WC predicts that the rubidium calcium hydride Rb2CaH4 (I4/mmm, tetragonal) (-2% biaxial strain in the (110) plane) has a theoretical band gap of 3.2 eV.

HSE03 gives In2AlP3 (P3m1) a theoretical band gap of 1.9 eV.